{"compound": "In3AlO6", "space_group": "Cmc2_1", "system": "in the Lu3AlO6 lattice", "method": "r2SCAN", "electron effective mass [m_e]": 0.20}
{"compound": "KInCl3", "space_group": "R-3", "method": "N12", "calculated band gap [eV]": 2.45}
{"compound": "Mo2Ga2C", "space_group": "P63/mmc", "system": "-1.6% uniaxial strain along [0001]", "method": "r2SCAN", "volume [Å³/atom]": 14.4}
{"compound": "ZrTeFI", "space_group": "R3m", "system": "in the ZrTeHI lattice", "method": "HLE17", "hole mass (harmonic mean over directions) [m_e]": 0.697}
{"compound": "La2Mn3ZnGe4", "space_group": "P-4m2", "method": "SevenNet-l3i5 (machine-learned potential)", "volume [Å³/atom]": 18.9}
{"compound": "Ti5CuNi2", "space_group": "P4_2/mmc", "method": "PBEsol", "volume [Å³/atom]": 13.9}
{"compound": "Cd2PbS3", "space_group": "P-3m1", "method": "r2SCAN", "electron effective mass [m_e]": 0.24}
{"compound": "Na2Ge4O9", "space_group": "Pca2_1", "method": "PBEsol", "hole mass (harmonic mean over directions) [m_e]": 2.836, "shear modulus (Hill average) [GPa]": 30.51, "Young's modulus (Hill average) [GPa]": 79.95, "Poisson's ratio (Hill average)": 0.310, "longitudinal speed of sound in a polycrystal [km/s]": 5.058}
{"compound": "C10H14O4Pt", "space_group": "P-1", "system": "under an applied pressure of 4 GPa", "method": "optB88-vdW", "remark": "doubtful", "electron effective mass [m_e]": 2.34}
{"compound": "Ba2AlGeP", "space_group": "P2_1/m", "method": "r2SCAN", "mean distance from the Ge site to its 2 nearest neighbours [Å]": 2.557}
{"compound": "TiTaPt2AlCu3", "space_group": "Pmm2", "system": "-1% (001) biaxial strain", "method": "BLYP", "density of states within about 0.2 eV of the Fermi level [states/eV per atom]": 0.637}
{"compound": "Pd3Cd", "space_group": "Pm-3m", "method": "PBEsol", "volume [Å³/atom]": 15.5}
{"compound": "PbH4", "space_group": "C2/c", "system": "under an applied pressure of 2 GPa", "method": "r²SCAN-L", "electron effective mass [m_e]": 0.62}
{"compound": "Bi2Te3", "space_group": "C2", "method": "HSE12", "calculated smallest direct gap [eV]": 0.969, "hole mass (harmonic mean over directions) [m_e]": 0.387, "observed": "Bi2Te3 (R-3m): smallest direct gap 0.18 eV, hole mass 0.21 m_e (300 K)"}
{"compound": "CdAl7", "space_group": "Fm-3m", "method": "LDA", "volume [Å³/atom]": 16.7}
{"compound": "C7H11NO5", "space_group": "P-1", "system": "uniaxially strained by -2% along [010]", "method": "RS-DDH", "calculated smallest direct gap [eV]": 5.548}
{"compound": "InAl2N2Sb", "space_group": "P3m1", "method": "LDA", "calculated band gap [eV]": 0.00}
{"compound": "YSc2Hf3N6", "space_group": "C2/m", "system": "+2% (010) biaxial strain", "method": "r2SCAN", "density of states within about 0.4 eV of the Fermi level [states/eV per atom]": 0.243, "energy relative to the unstrained cell [meV/atom]": 14.56, "mean in-plane stress, positive in tension [GPa]": 9.738}
{"compound": "TiMn2Pt", "space_group": "P4/mmm", "system": "+−+− spin arrangement", "method": "MS-PBEl", "calculated band gap [eV]": 0.00}
{"compound": "RbGeCl3", "space_group": "R-3", "method": "PBEsol", "formation energy [eV/atom]": -1.34}
{"compound": "Fe2NiB", "space_group": "I-4", "method": "PBEsol", "volume [Å³/atom]": 9.1}
{"compound": "Mo4MnGaSe8", "space_group": "F-43m", "system": "-2% (111) biaxial strain", "method": "BEEF-vdW", "magnetic moment [μB/atom]": 0.29}
{"compound": "PtAg3", "space_group": "P6_3/mmc", "system": "initial space group P63/mmc", "method": "HSE06", "formation energy [eV/atom]": 0.12}
{"compound": "PbNbO3", "space_group": "Pm-3m", "method": "r2SCAN", "calculated band gap [eV]": 0.00}